Calculated properties

a 3-atom Cu cluster on TiN(111), with a full layer of NH in the places of the next N, unreacted with the surface by DFT-PBEsol (remark: the same calculation in r2SCAN+rVV10 missed its lab check; a lower flat form between the capping groups may have been missed; an idealized termination) → energy of the heaped or upright form less the flat-lying form -2.16 eV
4-cation-layer free-standing (0001) slab of hexagonal wurtzite GaN (P63mc), bare, faces named by its polarization as cut by r2SCAN+rVV10 (remark: not checked against measurements; the film left that phase as it relaxed, and what it became depends on the search; the k-mesh can miss a band edge) → ionization energy at the positive polar face 5.55 eV, IP (P⁻ surface) 5.54 eV, χ (P⁺ surface) 2.79 eV, χ (P⁻ surface) 2.78 eV, theoretical Eg (counting any surface states) 2.8 eV
gas-phase dissociative ionization e⁻ + ReO2Me → ReO2⁺ + CH3 + 2 e⁻ by r2SCAN-D4//ωB97X-D3(BJ) (remark: not checked against measurements; a ground state's spin is unsure) → Eth (thermochemical, 0 K) 12.46 eV
surface V_Ni on NiAl(110) (CsCl prototype, Al/Ni termination), ideal cut by DFT-r2SCAN (remark: not checked against measurements) → effective formation energy, measured from the perfectly stoichiometric bulk crystal at 300 °C 0.73 eV
the gas-phase dissociation SnMe(OH) → SnMe + OH by CCSD(T)//ωB97X-D3(BJ) (remark: not checked against measurements) → ΔE_diss(0 K) 3.98 eV
F-43m 3C-SiC with In impurities filling 6.25% of the Si sites (N_In = 3.0×10²¹ cm⁻³), periodic array of neutral dopants, at the undoped r2SCAN lattice by DFT-r2SCAN (remark: the same calculation in HSE06 missed its lab check) → change in conductivity effective mass on including SOC (pristine host, rigid-band model, same hole density) 0.0 %
Ru(s) growth from the gas-phase reactants RuO4 + 4 CO with 4 CO2 as the gaseous by-product by optB88-vdW//rev-vdW-DF2 (remark: this method missed its lab check, putting depositions too far uphill) → E_elec(products) − E_elec(reactants) -9.13 eV, free energy change of the reaction at 200 °C, 1 bar of each gas -7.86 eV, free energy change of the reaction at 300 °C, 1 bar of each gas -7.65 eV, free energy change of the reaction at 400 °C, 1 bar of each gas -7.44 eV
Al(Me-amd)I2 on the Al/Ir-terminated IrAl(110) surface, Me-amd: N,N'-dimethylacetamidinate by r2SCAN+rVV10//rev-vdW-DF2 (remark: the same calculation in rev-vdW-DF2 missed its lab check on binding energies; an adsorbate has partly split; some starts fell apart, so it may be short-lived) → free energy of adsorption with harmonic vibrational contributions at 200 °C and 10 Pa -1.18 eV, free energy of adsorption with harmonic vibrational contributions at 300 °C and 10 Pa -0.83 eV, free energy of adsorption with harmonic vibrational contributions at 400 °C and 10 Pa -0.48 eV
amorphous InGaZnO4 (a-InGaZnO4), Ga atom (bonded to 5 O; 3.01 Å from the defect) at an O vacancy holding one H (charge -1; as H on metal; the missing O was bonded to 1 In and 2 Ga; nearest metals Ga at 1.5 Å, Zn at 1.6 Å, Zn at 2.3 Å, Ga at 2.5 Å and Ga at 3.0 Å) by DFT-r2SCAN (remark: not checked against measurements; a learned potential made the glass; metals trap two of the electrons, and in HSE06 such forms are almost never as stable as charge +1; without the cell's charged background, about 0.2 eV higher per unit of positive charge; with the core hole its sign may differ) → initial-state chemical shift of the Ga 1s binding energy from its mean in the defect-free film 0.04 eV, initial-state chemical shift of the Ga 1s XPS binding energy from the same atom's defect-free value -0.05 eV
subsurface interstitial Cl under the Rh(100) surface, 1.7 Cl atoms/nm², most stable site 2.15 to 4.3 Å deep by rev-vdW-DF2 (remark: this method missed its lab check on pure metals; a host atom moved far off its site) → Cl absorption energy relative to gas-phase HCl − ½ H2 (negative = exothermic) 5.25 eV, relative energy vs. surface Cl 6.82 eV
non-crystalline In-Zn oxide of metal composition In:Zn = 1:1, In atom (bonded to 6 O; 3.81 Å from the defect) at interstitial H (charge -1; as a hydroxyl; nearest metals In at 2.6 Å, In at 2.6 Å, Zn at 2.7 Å, In at 2.7 Å and In at 2.9 Å) by DFT-r2SCAN (remark: not checked against measurements; a learned potential made the glass; it may ionize in a larger cell; metals trap two of the electrons, and in HSE06 such forms are almost never as stable as charge +1; without the cell's charged background, about 0.2 eV higher per unit of positive charge; with the core hole its sign may differ) → initial-state chemical shift of the In 1s binding energy from its mean in the defect-free film 0.04 eV, initial-state chemical shift of the In 1s XPS binding energy from the same atom's defect-free value -0.06 eV
Σ77 (8-23)[11-2] symmetric tilt grain boundary in fcc Cu by DFT-r2SCAN → minimum Cu–Cu separation 2.34 Å
the gas-phase ion-pair formation e⁻ + In(OAc)3 → In(OAc)2⁺ + OAc⁻ + e⁻ by PBE0-D3(BJ)//ωB97X-D3(BJ) (remark: not checked against measurements) → Eth (thermochemical, 0 K) 7.77 eV
amorphous 1:1:4 indium-gallium-zinc oxide, Zn atom (bonded to 4 O; 2.51 Å from the defect) at interstitial H (charge +1; as a hydroxyl; nearest metals Zn at 2.5 Å, In at 2.6 Å, Ga at 2.7 Å, In at 2.8 Å and Zn at 2.9 Å) by LAK on r2SCAN geometries (remark: such values missed their lab check; a learned potential made the glass) → C_Q (e²qQ/h) of ⁶⁷Zn -16.0 MHz
F-43m 3C-SiC with Ga impurities filling 6.25% of the Si sites (N_Ga = 3.0×10²¹ cm⁻³), periodic array of neutral dopants, at the undoped r2SCAN lattice, no spin-orbit coupling by LAK on r2SCAN geometries (remark: not checked against measurements) → host-core-aligned shift of the valence band maximum (VBM) with doping 0.213 eV, spectral weight PKm(k) of the valence band edge state 86 %, VBM weight on Ga 6.5 %, CBM energy of the doped crystal relative to the pristine CBM, after alignment at the host cores 0.195 eV, Bloch spectral weight of the CB edge 97 %, projection of the CBM state onto Ga 4.3 %
the gas-phase reaction InH2(OEt) → InH3 + MeCHO by transition-state theory on CCSD(T)//PBE0-D3(BJ) (remark: not checked against measurements) → lg(k∞/s⁻¹) at T = 200 °C 0.4, lg(k∞/s⁻¹) at T = 300 °C 2.6, lg(k∞/s⁻¹) at T = 400 °C 4.2
gaseous NiCl2(PH3)⁺, doublet, cation of: dichloro(phosphine)nickel by ωB97X-D3(BJ) → minimum Ni–Cl distance between central atom and ligand 2.030 Å, largest Ni–Cl separation between centre and ligand 2.052 Å, Ni–P distance 2.141 Å, Cl–Ni–Cl valence angle 178 °, smallest Cl–Ni–P bond angle 84 °, maximum bond angle θ(Cl-Ni-P) 94 °
anti-aligned HfSe2 bilayer in the AbC AcB registry, under a vertical pressure of 1 GPa, sites lettered from the bottom, anions in capitals by HSE06-D3(BJ) on r2SCAN+rVV10 geometries (remark: not checked against measurements) → electrostatic potential jump from the vacuum below to the vacuum above 61.3 mV
gas-phase ion-pair formation e⁻ + i-C3F7 → CF3CCF3⁺ (rearranged) + F⁻ + e⁻, parent molecule: heptafluoroisopropyl radical by PBE0-D3(BJ)//ωB97X-D3(BJ) (remark: not checked against measurements) → Eth (thermochemical, 0 K) 9.87 eV
gas-phase dissociation MoCl3(NMe2) → MoCl3 + NMe2 by ωB97M-V//ωB97X-D3(BJ) (remark: not checked against measurements) → ΔE_diss(0 K) 2.76 eV
bond scission of adsorbed SiH(CH3)2 that gives Si(CH3)2* and H* on tungsten (110) by RPBE//rev-vdW-DF2 (remark: not checked against measurements) → reaction energy with each species adsorbed separately -0.16 eV
amorphous 2:1:1 indium-gallium-zinc oxide, Ga atom (bonded to 4 O; 3.49 Å from the defect) at an O vacancy holding two H (charge 0; as two H on metals; the missing O was bonded to 4 In; nearest metals In at 1.9 Å, In at 2.4 Å, In at 2.6 Å, In at 3.5 Å and In at 3.6 Å) by LAK on r2SCAN geometries (remark: such values missed their lab check; a learned potential made the glass; includes a lasting rearrangement of the glass) → ⁷¹Ga quadrupole coupling constant (C_Q) -12.6 MHz
clean 2×1-reconstructed Si(001) surface containing rebonded SB steps, reaction GeCl2(g) → GeCl2* (addition to dangling bonds; the Ge atom bridges the two sites) at two neighbouring rebonded atoms at a step's foot (bare Si and bare Si), 4.73 nm² cell by r2SCAN+rVV10 (remark: not checked against measurements; a structure isn't fully relaxed; the steps were kept buckled, though a level form with spins is lower in some methods) → ΔE_rxn from the separated reactants to the product -2.45 eV
β-molybdenum disilicide (P6_222), Fe_i defect, with the pure elements as reservoirs by rev-vdW-DF2 with HSE06 band edges (remark: an unsure finite-size correction; a lower state may be missing; not checked against measurements) → defect formation energy at mid-gap 2.79 eV, ground-state defect charge for EF − EV = Eg/2 -2 e
a shorted capacitor of wurtzite Al0.67Sc0.33N (0001) between Si-ended NiSi2(111) electrodes, 8 cation planes thick, ordered alloy with zigzag chains of the rarer cation, fluorite-type NiSi2 strained to fit the film, abrupt single-domain model by r2SCAN+rVV10 (remark: not checked against measurements) → lower principal misfit strain in the electrode fitted to the film (+ tensile, − compressive) -2.9 %, higher principal misfit strain in the electrode fitted to the film (+ tensile, − compressive) -2.4 %
non-crystalline In-Ga oxide of metal composition In:Ga = 1:5, Ga atom (neighbours O at 1.85, 1.90, 1.91, 1.98 and 2.13 Å; nearest metal Ga at 2.91 Å; 5.05 Å from the defect) at an O vacancy holding one H (charge 0; as H on metal; the missing O was bonded to 1 In and 3 Ga; nearest metals Ga at 1.9 Å, Ga at 2.1 Å, In at 2.3 Å, Ga at 2.3 Å and In at 3.5 Å) by LAK on r2SCAN geometries (remark: not checked against measurements; a learned potential made the glass; it may ionize in a larger cell; the isotropic part lacks core polarization; this form is never the stable one in HSE06) → ⁶⁹Ga isotropic HFC constant 125 MHz, smallest-magnitude ⁶⁹Ga A-tensor principal value 121 MHz, ⁶⁹Ga HFC tensor principal value of intermediate magnitude 121 MHz, ⁶⁹Ga HFC tensor principal value of greatest magnitude 134 MHz
β-gallium oxide, Fe_i defect, charge +1, 3 unpaired electrons, no free-carrier scattering, 1e20 defects/cm³, averaged over directions by HSE06 (partly with r2SCAN force constants) + T-matrix and Boltzmann transport (remark: the same calculation in r2SCAN missed its lab check on dopants that give free carriers; the defect's scattering is probably a little low; leaves out scattering by the defect's spin or reorientation; rough, as an atom is too loosely held to be harmonic) → lattice contribution to the thermal conductivity at 200 K 18.3 W/(m K), lattice contribution to the thermal conductivity at 400 K 9.50 W/(m K), lattice contribution to the thermal conductivity at 600 K 6.58 W/(m K)
a free-standing (101) film of 5 cation layers cut from tetragonal (P42/nmc) ZrO2, indexed on a 3.6 × 3.6 × 5.2 Å cell, with 6 H2O taken up on each face per 45 Å² cell by r2SCAN+rVV10 (remark: not checked against measurements) → in-plane surface stress τ in the direction of the 7.19 Å cell vector (positive in tension) -0.73 N/m, surface stress τ transverse to the 7.19 Å unit-cell edge (τ > 0 tensile) 1.21 N/m, absolute value of the shear surface stress τxy with x parallel to the 7.19 Å lattice vector 0.22 N/m
bimolecular gas-phase addition step HCl + MoOCl3 → Mo(OH)Cl4 by transition-state theory with Eckart tunneling on CCSD(T)//ωB97X-D3(BJ) (remark: not checked against measurements; may be far slower at low pressure; its basis overbinds saddles with such heavy atoms, so the barrier is probably too low) → log₁₀[k∞(100 °C)/(cm³ molec⁻¹ s⁻¹)] -22.6, log₁₀[k∞(200 °C)/(cm³ molec⁻¹ s⁻¹)] -20.8, log₁₀[k∞(300 °C)/(cm³ molec⁻¹ s⁻¹)] -19.6, log₁₀[k∞(400 °C)/(cm³ molec⁻¹ s⁻¹)] -18.7
reaction MoH2(EtCp)2(g) + 4 CH3CH(CH3)OH(g) → Mo(s) + 4 CH3C(CH3)O(g) + 7 C2H4(g) by r2SCAN+rVV10//rev-vdW-DF2 (remark: this method missed its lab check, putting depositions too far uphill) → E_elec(products) − E_elec(reactants) 6.05 eV, free energy change of the reaction at 200 °C, 1 bar of each gas 0.31 eV, free energy change of the reaction at 300 °C, 1 bar of each gas -0.77 eV, free energy change of the reaction at 400 °C, 1 bar of each gas -1.83 eV
reaction Ti(CH3)2Cp2* → Ti(CH3)2(Cp)* + (Cp)* on Al-terminated Al3Ti(110) by RPBE//rev-vdW-DF2 (remark: it probably has a faster way to split; only an estimate, as no saddle converged) → apparent activation energy relative to the gas-phase reactant 2.22 eV
GaN (P63mc) at a doping level of 2.7×10²¹ cm⁻³ (6.25% substitution of Ga by Si), periodic array of neutral dopants, at the undoped r2SCAN lattice, no spin-orbit coupling by DFT-r2SCAN (remark: not checked against measurements) → band velocity renormalization v/v_undoped at the Fermi surface (corrected for Brillouin-zone folding) 0.97, band-unfolding weight on the Fermi surface 92 %, silicon admixture in the band at the Fermi energy 2.6 %, wavefunction weight of the undoped band on the replaced atom at kF 2.2 %